- NaZnIrH6 (F-43m): PBEsol formation energy from the elements -0.18 eV atom⁻¹
- tetragonal YGa2AlN4 (I-4): PET-MAD-S 1.6+D3(BJ) (machine-learned potential) Voigt–Reuss–Hill shear modulus 68.18 GPa, modulus of elasticity (Hill average) 180.5 GPa, c11 243.9 GPa, c12 133.8 GPa, c13 149.5 GPa, c33 190.5 GPa
- PtCu3 (Cmmm): optPBE-vdW D(E) averaged from about 0.2 eV below to about 0.2 eV above E_F 0.333 states/eV per atom, average Fermi velocity 7.065 10⁵ m/s
- CsYIn2I4Br2 (P1): HSE06 (remark: doubtful: it includes the strain energy of another functional's geometry) energy relative to the composition-weighted average of CsYIn2Br6 and CsYIn2I6 in their R3 forms -2.454 meV per atom
- rhombohedral NaLuP2O6 (R3): r2SCAN formation energy from the elements -2.45 eV atom⁻¹
- LiYPtSn (F-43m): MS2 formation energy from the elements -0.97 eV atom⁻¹
- tetragonal La2MnO2 (I4/mmm): PBEsol (remark: not the ground state) formation energy from the elements -1.89 eV atom⁻¹
- tetragonal Ti2CoNi3Al6 (I4mm): MACE-MPA-0 (machine-learned potential) transverse elastic wave velocity in the polycrystal 3.993 km s⁻¹, θ_D^el 558.6 K
- Cd4MgZnSe5Te (Cm): PBEsol cell volume per atom 27.8 Å3/atom
- B2 cobalt aluminide (Pm-3m), +1.5% shear strain between [001] and [110]: HSE06 calculated bandgap 0.00 eV [observed: unstrained CoAl (Pm-3m): band gap 0 eV (metallic, no gap)]
- In3NbO4 (Imm2): PBEsol ε_s 24.4
- orthorhombic Ta3Ir2NiZnAl2 (Amm2): MACE-MPA-0 (machine-learned potential) Voigt–Reuss–Hill shear modulus 77.20 GPa, modulus of elasticity (Hill average) 205.5 GPa, ν_VRH 0.331, polycrystalline longitudinal sound velocity 4.774 km s⁻¹, transverse elastic wave velocity in the polycrystal 2.399 km s⁻¹, θ_D^el 323.3 K
- cubic Cu3GeN (Pm-3m): HSE06 D(E) averaged from about 0.2 eV below to about 0.2 eV above E_F 0.379 states/eV per atom
- tetragonal lithium phosphate (Li3PO4) (I-42m): r2SCAN minimum optical phonon frequency ω_min at the Γ point (imaginary modes negative) 251.0 cm⁻¹
- tetragonal ordered ZnS0.2Te0.8 (I-4): r2SCAN harmonic mean of the directional hole effective masses 0.283 m_0
- monoclinic Pb2ZnO2I2 (C2/m): LDA (remark: without LO-TO splitting) ω_max(Γ) 545 cm⁻¹
- orthorhombic Li5AgCu4 (Cmmm), -2.25% uniaxial strain along [100]: PBEsol D(E) averaged from about 0.2 eV below to about 0.2 eV above E_F 0.313 states/eV per atom
- triclinic MnCr2Se4 (P-1): AM05 magnetic moment 0.00 Bohr magnetons per atom
- tetragonal BeZn2CdTe4 (P-42m): r2SCAN minimum optical phonon frequency ω_min at the Γ point (imaginary modes negative) 49.00 cm⁻¹
- monoclinic ordered SnS0.4Te0.6 (Cm): PBEsol cell volume per atom 27.8 Å3/atom
- cubic CoW (Pm-3m): LDA (remark: not the ground state) magnetic moment 0.00 Bohr magnetons per atom
- PbSnSSe (P2/m): LDA (remark: without LO-TO splitting) ω_max(Γ) 208 cm⁻¹
- orthorhombic ordered In0.25Al0.75P0.5Sb0.5 (Cmm2): LDA harmonic mean of the directional hole effective masses 0.321 m_0
- Mo3S4Se2 (Cm), on the lattice of Hf3S4Se2: r2SCAN D(E) averaged from about 0.2 eV below to about 0.2 eV above E_F 0.387 states/eV per atom, spin polarisation near the Fermi level 32.95 %, largest on-site spin moment 1.178 Bohr magnetons